Simulation summary

a F-43m InP(110)/I-43d Bi4Si3O12(110) heterostructure was studied in r2SCAN+rVV10 with HSE06 band edges, where its VBM of InP relative to Bi4Si3O12 equals 1.69 eV and its CBM of InP relative to Bi4Si3O12 equals -1.76 eV. Fm-3m NaCl(100) on C2/m Gd3BiO3(100) was studied in r2SCAN+rVV10 with HSE06 band edges (remark: 4f levels left out), where its VBM of NaCl relative to Gd3BiO3 equals -6.06 eV and its CBM of NaCl relative to Gd3BiO3 equals 0.000342 eV. a Pna2_1 MgGeN2(100)/I4/m Ga2Te5(100) heterostructure was studied in r2SCAN+rVV10 with HSE06 band edges, where its VBM of MgGeN2 relative to Ga2Te5 equals -0.747 eV and its CBM of MgGeN2 relative to Ga2Te5 equals 1.92 eV. Within r2SCAN+rVV10 with HSE06 band edges, Pnma LaFeO3(100) on P-4m2 CdZnTe2(100) [zincblende (110)] is found to have a VBM of LaFeO3 relative to CdZnTe2 of -1.93 eV and a CBM of LaFeO3 relative to CdZnTe2 of 0.201 eV.